formula & symmetry & case & theory & strain energy per atom [meV atom⁻¹] & σ_uniaxial (tensile > 0) [GPa] \\
\hline
BaPd2Sn2 & C2/m, monoclinic & +0.8% strain applied along the [100] axis & MACE-MPA-0 (machine-learned potential) & 0.252 & 0.384 \\